Within PET-OMat, anharmonic (SCPH), on a structure that the potential relaxed and DFT didn't, FeMn₃O₄ (I4̄2m) (temperature: 300) is found to have an anharmonicity σ, without zero-point motion, at 300 K by SCPH in a learned potential of 0.32.

Within r²SCAN, the (112̄0) face of Ga₂BP₃N₈ (R3) is found to have a surface energy of 1.85 J/m².